With DFT-r2SCAN, we obtain for orthorhombic GePtSiSr (Cmcm, No. 63) an EFG tensor eigenvalue Vzz for Pt of 3.21 ×10²¹ V/m² and a ηQ(Pt) of 0.14.
Calculations on the 197Au nuclear gamma resonance (NGR) spectrum of hexagonal AuSi3Th2 (P-6m2, No. 187) with DFT-r2SCAN yield a nuclear quadrupole splitting of Au of 3.12 mm/s, an EFG tensor eigenvalue Vzz for Au of 29.4 ×10²¹ V/m² and a ηQ(Au) of 0.00.
Calculations on orthorhombic Ir2Ni3Sr (Cmcm, No. 63) with DFT-r2SCAN yield a magnitude of CQ(Ir) of 239 MHz and a highest pure quadrupole resonance frequency of iridium of 127 MHz.
With DFT-r2SCAN, we obtain for trigonal IrO6SrTe (P312, No. 149) an unsigned on-site spin magnetic moment (Ir, w/ SOC) of 0.36 μB.
With DFT-r2SCAN, we obtain for rhombohedral AlN (R3m, No. 160) (remark: signs depend on the cell's orientation) a d33 coefficient for second-harmonic generation of 1.53 pm/V, a d31 coefficient for second-harmonic generation of 0.16 pm/V and a d22 coefficient for second-harmonic generation of 0.00 pm/V.
With DFT-r2SCAN, we obtain for the 193Ir Mössbauer spectrum of Nb12IrGa3 (Pmmm) a nuclear quadrupole splitting of Ir of 0.16 mm/s, an EFG tensor eigenvalue Vzz for Ir of 0.93 ×10²¹ V/m² and a ηQ(Ir) of 0.83.
Calculations on orthorhombic Fe14MnSi (Cmmm, No. 65) with DFT-r2SCAN yield a stiffness coefficient c23 of 62.4 GPa.
With r²SCAN with HSE06 band edges, we obtain for a niobium dopant on a zirconium site (Nb_Zr) in monoclinic O6Si2Zr (C2/c, No. 15) a transition level ε(+/0) measured from the VBM of 4.19 eV, a donor ionization energy (+/0) of 2.59 eV, an acceptor ionization energy (0/-) of 5.59 eV, a transition level ε(0/-) measured down from the CBM of 1.20 eV, a transition level ε(-/2-) measured from the VBM of 6.35 eV and a transition level ε(-/2-) measured down from the CBM of 0.44 eV.
With DFT-r2SCAN, we obtain for a neutral Cu vacancy in Na2CuGaF7 (C2/c) (site 4b at 0 0.5 0, Cu-rich) (remark: ends as Na on Cu's site beside a vacancy of Na) an E_form of 1.96 eV.
Calculations on a magnesium dopant on a copper site (Mg_Cu) in tetragonal AgCu2NbSe4 (P-42m, No. 111) with DFT-HSE06 (remark: further charges may be stable) yield an acceptor ionization energy (0/-) of 1.82 eV and a transition level ε(0/-) measured down from the CBM of 0.20 eV.
Calculations on monoclinic Cd3O2S (Cc, No. 9) with DFT-r2SCAN yield a hole polaron effective mass of 1.2 m_0.
With DFT-r2SCAN, we obtain for hexagonal BePaPt (P63/mmc, No. 194) an EFG tensor eigenvalue Vzz for Pt of 48.3 ×10²¹ V/m² and a ηQ(Pt) of 0.00.
Calculations on orthorhombic Ir2La4Sb (Cmcm, No. 63) with DFT-r2SCAN yield a plasma frequency ωp of 1.62 eV, a root-mean-square Fermi velocity of 1.89 ×10⁵ m/s, a λ × ρ0 of 39.3 ×10⁻¹⁶ Ω m², a lowest plasma frequency ωp of 1.13 eV, a largest principal value of ωp of 2.16 eV and a product of resistivity and electron mean free path along the most favourable axis of 23.4 ×10⁻¹⁶ Ω m².
With r²SCAN+rVV10 with HSE06 band edges, we obtain for a sulfur dopant on an oxygen site (S_O) in rhombohedral O3Sn2 (R-3, No. 148) a classical activation energy for non-radiative capture of a hole by the defect with charge -2 of 0.31 eV.
With HSE06 + spin-orbit coupling, we obtain for negative charge carriers (e⁻) in tetragonal AgCu2Se4V (P-42m, No. 111) a thermopower S with 1e+18 carriers/cm³ at 900 K of -835 μV/K, a thermopower S with 1e+19 carriers/cm³ at 900 K of -642 μV/K, a thermopower S with 1e+20 carriers/cm³ at 900 K of -445 μV/K and a thermopower S with 1e+21 carriers/cm³ at 900 K of -252 μV/K.
With DFT-r2SCAN, we obtain for cubic F2Hg3S2 (I213, No. 199) a Hg RMS displacement per axis at 0 K of 0.044 Å, a S RMS displacement per axis at 0 K of 0.052 Å and a F RMS displacement per axis at 0 K of 0.085 Å.
Calculations on a nitrogen dopant on an arsenic site (N_As) in rhombohedral AsB6 (R-3m, No. 166) with DFT-HSE06 yield an acceptor ionization energy (0/-) of 2.45 eV, a transition level ε(0/-) measured down from the CBM of 0.95 eV, a transition level ε(-/2-) measured from the VBM of 3.27 eV and a transition level ε(-/2-) measured down from the CBM of 0.14 eV.
Calculations on cubic CaFeSc3 (Pm-3m, No. 221) with DFT-r2SCAN yield a mean spins by Hirshfeld partitioning (Fe) of 0.95 μB.
With DFT-r2SCAN, we obtain for monoclinic MgPt2Zn2 (C2/m, No. 12) an EFG tensor eigenvalue Vzz for Pt of -10.9 ×10²¹ V/m² and a ηQ(Pt) of 0.20.
With DFT-r2SCAN, we obtain for monoclinic MoTa7 (C2/m, No. 12) a lowest plasmon energy ħω_pl of 20.45 eV.
With r²SCAN + spin-orbit coupling, we obtain for C12H8MnN10 (P-1) a magnetocrystalline anisotropy constant of 0.0085 MJ/m³ and a magnetocrystalline anisotropy energy of 0.019 meV per magnetic atom.
With r²SCAN + spin-orbit coupling, we obtain for VCr3Ir12 (P4/mmm) a magnetocrystalline anisotropy constant of 0.44 MJ/m³, a magnetocrystalline anisotropy energy of 0.20 meV per magnetic atom, a magnetocrystalline anisotropy field μ₀H_A of 4.8 T and a magnetic hardness parameter of 3.22.
Calculations on tetragonal AuCo2FeN (P4/mmm, No. 123) with r²SCAN + spin-orbit coupling yield an orbital magnetic moment of iron with spins along c of 0.059 μB, an orbital magnetic moment of cobalt with spins along c of 0.031 μB, an orbital magnetic moment of gold with spins along c of 0.049 μB, a mL(Fe) with spins along the a direction of 0.043 μB and a mL(Co) with spins along the a direction of 0.055 μB.
With DFT-r2SCAN, we obtain for the 193Ir nuclear gamma resonance (NGR) spectrum of tetragonal Ir2NbTa5 (P-4m2, No. 115) a nuclear quadrupole splitting of Ir of 0.35 mm/s, an EFG tensor eigenvalue Vzz for Ir of 2.09 ×10²¹ V/m² and a ηQ(Ir) of 0.73.
Calculations on tetragonal AuFe2La5 (I4/mcm, No. 140) with r²SCAN + spin-orbit coupling yield an orbital magnetic moment of iron with spins along c of 0.048 μB and a mL(Fe) with spins along the a direction of 0.040 μB.
Calculations on tetragonal AuPdV3 (I4mm, No. 107) with DFT-r2SCAN yield an EFG tensor eigenvalue Vzz for Au of -12.3 ×10²¹ V/m² and a ηQ(Au) of 0.00.
With r²SCAN+rVV10, we obtain for HgInSeCl (P3m1) an EFG tensor eigenvalue Vzz for Hg of -0.98 ×10²¹ V/m², a ηQ(Hg) of 0.00, a magnitude of CQ(Hg) of 9.14 MHz and a highest pure quadrupole resonance frequency of mercury of 4.57 MHz.
Calculations on tetragonal CrIr2Ta (I4/mmm, No. 139) with DFT-r2SCAN yield an EFG tensor eigenvalue Vzz for Ir of 3.44 ×10²¹ V/m², a ηQ(Ir) of 0.21, a magnitude of CQ(Ir) of 67.8 MHz and a highest pure quadrupole resonance frequency of iridium of 34.2 MHz.
Calculations on BaYAgSe2S (Cmcm) with HSE06 + spin-orbit coupling yield an undoped Seebeck coefficient at 900 K in the density-of-states scattering model of -602 μV/K.
Calculations on a niobium dopant on a tungsten site (Nb_W) in monoclinic Ba2O6SrW (C2/m, No. 12) (defect formation energy minimized over growth conditions) with r²SCAN with HSE06 band edges (remark: further charges may be stable) yield an energy of formation for net charge -1 with the electron chemical potential at the VBM of 2.06 eV.
Calculations on Mg2Ir2Ga (Immm) with DFT-r2SCAN yield a magnitude of CQ(Ir) of 773 MHz and a highest pure quadrupole resonance frequency of iridium of 390 MHz.
Calculations on orthorhombic I3KO13V2 (Ima2, No. 46) (with r2SCAN cell and atomic positions) with G0W0@HSE06 yield a theoretical smallest direct gap of 3.41 eV.